DFT results

Q: What does PBEsol+DMFT give for monoclinic Mg2Rh [C2/m, monoclinic]?
A: The computed band gap is 0.0 eV.

Q: What does r2SCAN+SOC give for Hg-site Ga (Ga_Hg) in monoclinic CdHgZn2Te4 [Cm, monoclinic] (1 in 4)?
A: The computed widest gap near the Fermi level is 0.327 eV and the computed gap between filled and empty levels is 0.000 eV.

Task: estimate the PET-OMat-S (machine-learned potential) result for Au12InSb3 [Fmm2] (remark: doubtful: it relaxed to a cell whose proportions differ from the given one's by over 8%).
Answer: highest zone-centre vibration of the computed cell 124.9 cm⁻¹ and energy of mixing from Au3In and Au3Sb in the Pmmn structure 1.521 meV/atom

Task: estimate the r2SCAN result for neutral Sc on the Nb site (Sc_Nb) in trigonal Ba3ScNb2O9 [P-3m1, trigonal] (45-atom cell) (remark: doubtful: the average over energy may be far from the value at the Fermi level itself, and can even change the other way).
Answer: density of states within about 0.4 eV of the Fermi level 0.152 states/eV per atom